formula  system  theory  remark  log10 kb (s⁻¹ per site, unit coverages) at 300 °C
reaction SiH3SiH2SiH2* → SiH3SiH2* + SiH2* on Si/Ti-terminated C54-TiSi2(131) (axes a < b < c)  -  harmonic transition-state theory on r2SCAN+rVV10//rev-vdW-DF2  the same calculation in rev-vdW-DF2 missed its lab check on barriers; an adsorbate has partly split; the barrier may be too low, as DFT didn't follow the whole path  -2.4
the reaction Ru(EtCp)(dmpd)* → Ru(cyclo[C(CHCH3)CHCHCHCH])(dmpd)* + H* on Ru(10-11)  dmpd: 2,4-dimethylpentadienyl  harmonic transition-state theory on optB88-vdW//rev-vdW-DF2  the same calculation in rev-vdW-DF2 missed its lab check on barriers; close to its periodic image, so may depend on the cell's size  -16.3
the reaction Mo(N(CH3)2)2* + H* → Mo(N(CH3)2)* + HN(CH3)2* on Mo(111)  -  harmonic transition-state theory on rev-vdW-DF2  this method missed its lab check on barriers  8.1
SiH3Br* → SiH3* + Br* on the Si-terminated (10-11) surface of hexagonal MoSi2  -  harmonic transition-state theory on r2SCAN+rVV10//rev-vdW-DF2  the same calculation in rev-vdW-DF2 missed its lab check on barriers; the surface itself rearranges; the saddle is mainly another motion than the bond's breaking; further bonds break past the saddle  -0.7